When electrons in ScCuSi (space group Pnma) is calculated with HSE06 + SOC, the thermopower S with 1e+18 carriers/cm³ at 900 K is 4 μV/K, the thermopower S with 1e+19 carriers/cm³ at 900 K is 3 μV/K, the thermopower S with 1e+20 carriers/cm³ at 900 K is 1 μV/K and the thermopower S with 1e+21 carriers/cm³ at 900 K is -22 μV/K.
When RbTlO2 (space group R-3m) is calculated with r²SCAN, the rms vibrational amplitude of rubidium in the c direction at 298 K is 0.106 Å, the root-mean-square displacement of rubidium perpendicular to the c axis at 298 K is 0.111 Å, the rms vibrational amplitude of thallium in the c direction at 298 K is 0.090 Å, the root-mean-square displacement of thallium perpendicular to the c axis at 298 K is 0.076 Å, the rms vibrational amplitude of oxygen in the c direction at 298 K is 0.094 Å and the root-mean-square displacement of oxygen perpendicular to the c axis at 298 K is 0.097 Å.
When holes in the valence band of In7GaP8 (space group F-43m) is calculated with HSE06 + SOC, the thermopower S with 1e+18 carriers/cm³ at 900 K is 680 μV/K, the thermopower S with 1e+19 carriers/cm³ at 900 K is 482 μV/K, the thermopower S with 1e+20 carriers/cm³ at 900 K is 288 μV/K and the thermopower S with 1e+21 carriers/cm³ at 900 K is 114 μV/K.
We ran r2SCAN and r2SCAN+rVV10 on AlSbSe3 (space group Cmc21) and found that its static dielectric constant ε_0 is 21.2.
When A15 Mo3Sn (space group Pm-3n) is calculated with r²SCAN, the per-axis rms displacement of Mo atoms from equilibrium at 0 K is 0.032 Å and the per-axis rms displacement of Sn atoms from equilibrium at 0 K is 0.031 Å.
When Ba(ClO3)2 (space group Fdd2) is calculated with r²SCAN, the static dielectric constant ε_0 is 6.5.
When CuAlTe2 (space group Pm) is calculated with r²SCAN (remark: signs depend on the cell's orientation), the second harmonic generation (SHG) coefficient d32 is -20.5 pm/V, the second harmonic generation (SHG) coefficient d31 is 16.0 pm/V, the second harmonic generation (SHG) coefficient d11 is 14.2 pm/V, the second harmonic generation (SHG) coefficient d13 is 11.9 pm/V, the second harmonic generation (SHG) coefficient d12 is 3.91 pm/V and the second harmonic generation (SHG) coefficient d33 is -0.74 pm/V.
We ran HSE06 + SOC on holes in CuPt-ordered GaAlAs2 (space group R3m) and found that its max. power factor/τ (Seebeck magnitude ≥ 100 μV/K, T = 300 K) is 6.8 ×10¹⁰ W/(m K² s) and its max. power factor/τ (Seebeck magnitude ≥ 100 μV/K, T = 600 K) is 29 ×10¹⁰ W/(m K² s).
We ran HSE06 + SOC on Ba2MgSbAs (space group Cmc2_1) and found that its intrinsic σ/τ along the a axis at 600 K is 3.6e-05 ×10¹⁸ per Ω m s, its intrinsic σ/τ along the a axis at 900 K is 0.0039 ×10¹⁸ per Ω m s, its σ_b/τ (undoped, 600 K) is 1.3e-05 ×10¹⁸ per Ω m s, its σ_b/τ (undoped, 900 K) is 0.0013 ×10¹⁸ per Ω m s, its intrinsic electrical conductivity in the c direction divided by the relaxation time at 600 K is 1.3e-05 ×10¹⁸ per Ω m s and its intrinsic electrical conductivity in the c direction divided by the relaxation time at 900 K is 0.0015 ×10¹⁸ per Ω m s.
When KScF4 (space group C2/m) is calculated with r²SCAN, the max. polar LO freq. is 635 cm-1.
We ran r2SCAN+rVV10 on GdScBr6 (space group C2) (at 300 K) and found that its cutoff frequency for 50% of the phonon heat transport in 100 nm grains is 25 cm-1 and its cutoff frequency for 90% of the phonon heat transport in 100 nm grains is 79 cm-1.
We ran r2SCAN+rVV10 on Ba3NbAs3O (space group Pnma) and found that its largest phonon frequency in the Brillouin zone is 673 cm-1, its highest Γ-point LO phonon wavenumber is 673 cm-1, its average phonon frequency ⟨ω⟩ is 161 cm-1, its Debye temperature θ_D from the average phonon frequency is 310 K, its maximum phonon gap is 289 cm-1 and its ZPE is 30.0 meV per atom.
We ran r²SCAN on KBe2B3O7 (space group C2/c) and found that its K-projected mean phonon frequency is 134 cm-1, its Be-projected mean phonon frequency is 674 cm-1, its B-projected mean phonon frequency is 923 cm-1 and its O-projected mean phonon frequency is 551 cm-1.
We ran r2SCAN + SOC on electrons in TiSnS3 (space group Pnma) (remark: The undoped crystal's own electrons and holes change the coefficient by 10 μV/K or more up to 10¹⁹ per cm³ at 600 K and up to 10²⁰ at 900 K, and the second set's often at heavier doping and lower temperature too. Those values, of which some even have their sign reversed, hang on the gap, and on giving electrons and holes the same relaxation time. r2SCAN usually makes a gap too narrow. HSE06 gives these bands a gap of 0.82 eV) and found that its maximum S²σ/τ at room temperature is 12 ×10¹⁰ W/(m K² s), its maximum S²σ/τ at 600 K is 29 ×10¹⁰ W/(m K² s) and its maximum S²σ/τ at 900 K is 44 ×10¹⁰ W/(m K² s).
When Ba2GdMoO6 (space group C2/m) is calculated with r2SCAN+U and HSE06, the max. polar LO freq. is 744 cm-1.
We ran r2SCAN + SOC on CuSnAsS4 (space group Imma) (remark: The undoped crystal's own electrons and holes change the coefficient by 10 μV/K or more up to 10¹⁸ per cm³ at 300 K, up to 10¹⁹ at 600 K and up to 10²⁰ at 900 K, and the second set's often at heavier doping and lower temperature too. Those values, of which some even have their sign reversed, hang on the gap, and on giving electrons and holes the same relaxation time. r2SCAN usually makes a gap too narrow. HSE06 gives these bands a gap of 0.66 eV) and found that its intrinsic σ/τ along the a axis at room temperature is 0.014 ×10¹⁸ per Ω m s, its intrinsic σ/τ along the a axis at 600 K is 0.60 ×10¹⁸ per Ω m s, its intrinsic σ/τ along the a axis at 900 K is 2.7 ×10¹⁸ per Ω m s, its σ_b/τ (undoped, 300 K) is 0.0081 ×10¹⁸ per Ω m s, its σ_b/τ (undoped, 600 K) is 0.42 ×10¹⁸ per Ω m s and its σ_b/τ (undoped, 900 K) is 2.1 ×10¹⁸ per Ω m s.
We ran r²SCAN on AgHg2AlS4 (space group I-42m) and found that its strongest IR peak position is 423 cm-1, its intensity of the strongest infrared line is 918 km/mol, its total intensity of the IR-active modes is 3044 km/mol and its max. polar LO freq. is 446 cm-1.
When monoclinic Gd2Mo3O12 (calculated at 300 K) is calculated with r²SCAN, the κ_lat is 0.96 W/(m K), the monoisotopic lattice thermal conductivity is 0.96 W/(m K), the κ_L at 100 nm grain size is 0.93 W/(m K), the lattice thermal diffusivity is 0.43 mm²/s, the volumetric heat capacity at constant volume is 2.25 MJ/(m³ K) and the heat-capacity-weighted anharmonic linewidth-to-frequency ratio in percent is 7.1.
We ran r²SCAN on L12 Zr3Al and found that its per-axis rms displacement of Zr atoms from equilibrium at 0 K is 0.038 Å and its per-axis rms displacement of Al atoms from equilibrium at 0 K is 0.052 Å.
We ran r2SCAN+U and HSE06 on LaFeIrO6 (space group P312) and found that its longitudinal piezoelectric e constant maximised over direction is 0.07 C/m², its largest longitudinal piezoelectric modulus d is 1.7 pC/N, its maximum shear piezoelectric coefficient d is 12.0 pC/N, its absolute value of the hydrostatic piezoelectric modulus d_h is 0.0 pC/N, its longitudinal g_max is 5.4 mV m/N and its max. thickness-mode k² is 0.0 %.
We ran HSE06 + SOC on HfTi2Ni4As4 (space group Pm) and found that its conductivity-to-relaxation-time ratio (undoped, most conductive direction, 300 K) is 33 ×10¹⁸ per Ω m s, its conductivity-to-relaxation-time ratio (undoped, most conductive direction, 600 K) is 38 ×10¹⁸ per Ω m s, its conductivity-to-relaxation-time ratio (undoped, most conductive direction, 900 K) is 45 ×10¹⁸ per Ω m s, its undoped electrical conductivity over relaxation time along the second principal axis at room temperature is 21 ×10¹⁸ per Ω m s, its undoped electrical conductivity over relaxation time along the second principal axis at 600 K is 22 ×10¹⁸ per Ω m s and its undoped electrical conductivity over relaxation time along the second principal axis at 900 K is 24 ×10¹⁸ per Ω m s.
When Mn2VF6 (space group P42/mnm) (at 300 K) is calculated with r2SCAN+U, the third-order anharmonic force in classically sampled thermal configurations as a percent of the harmonic force is 23, the four-phonon percentage of the total scattering rate of heat-carrying phonons is 15 and the tunnelling contribution as a percentage of thermal conductivity is 9.
We ran r2SCAN+U on norrishite (KLiMn2Si4O12) (calculated at 600 K) and found that its third-order anharmonic force in classically sampled thermal configurations as a percent of the harmonic force is 20, its four-phonon percentage of the total scattering rate of heat-carrying phonons is 31 and its tunnelling contribution as a percentage of thermal conductivity is 31.
We ran r²SCAN on Ni3In2Se2 shandite and found that its maximum phonon energy is 42 meV.
When Sr4Pd5P5 (space group Cmcm) is calculated with GGA-PBEsol, the plasma energy ħω_p is 3.2 eV, the root-mean-square Fermi velocity is 0.48 ×10⁶ m/s, the density of states at the Fermi level for both spins is 0.33 per eV per atom, the λ_ep is 0.36, the electron-phonon coupling parameter for transport is 0.35 and the phonon energy ħω where cumulative λ_tr(ω) reaches λ_tr/2 is 16 meV.
We ran r²SCAN on HfCo2Si2 (space group I4/mmm) and found that its temperature coefficient of resistivity at room temperature is 0.39 % per K, its specific electrical resistance at 77 K is 1.7 μΩ cm, its 8 nm wire resistivity at room temperature along the best of three axes is 16 μΩ cm, its current-weighted carrier mean free path ℓ (300 K) is 11 nm, its transport relaxation time τ_tr (Drude model, 300 K) is 19 fs and its Wiedemann–Franz estimate of κ_e at room temperature is 60 W/(m K).
When CB electrons in MgZnSnF6 (space group P312) is calculated with r2SCAN + SOC, the thermopower S with 1e+18 carriers/cm³ at 600 K is -532 μV/K, the thermopower S with 1e+19 carriers/cm³ at 600 K is -336 μV/K, the thermopower S with 1e+20 carriers/cm³ at 600 K is -160 μV/K and the thermopower S with 1e+21 carriers/cm³ at 600 K is -92 μV/K.
When Si3C (space group P-4m2) is calculated with r²SCAN, the average linear thermal expansion coefficient at room temperature is 3.0 ppm/K, the mean CLTE, 300 K to 1000 K is 4.4 ppm/K, the mean linear CTE at room temperature (full QHA) is 3.0 ppm/K, the electronic component α_e of the coefficient of thermal expansion is -0.1 ppm/K, the average Gruneisen parameter at room temperature is 0.58 and the thermal pressure slope α_V·K_T at room temperature is 1.2 MPa/K.
We ran r2SCAN+rVV10 on InGaSeS (space group P-3m1) (calculated at 300 K) and found that its median v_g of heat-carrying phonons along the direction of lowest κ is 1.1 km/s and its median heat-carrier lifetime in the least thermally conductive direction is 84 ps.
When AgCr4SnSe8 (space group F-43m) (at 300 K) is calculated with r²SCAN, the cutoff frequency for 50% of the phonon heat transport in 100 nm grains is 45 cm-1 and the cutoff frequency for 90% of the phonon heat transport in 100 nm grains is 119 cm-1.
We ran r2SCAN and HSE06 on YAlIrO6 (space group P-31c) and found that its static dielectric constant ε_0 is 18.5.
When electrons in Sr2GeF8 (space group C2/m) is calculated with HSE06 + SOC, the thermopower S with 1e+18 carriers/cm³ at room temperature is -439 μV/K, the thermopower S with 1e+19 carriers/cm³ at room temperature is -246 μV/K, the thermopower S with 1e+20 carriers/cm³ at room temperature is -87 μV/K and the thermopower S with 1e+21 carriers/cm³ at room temperature is -21 μV/K.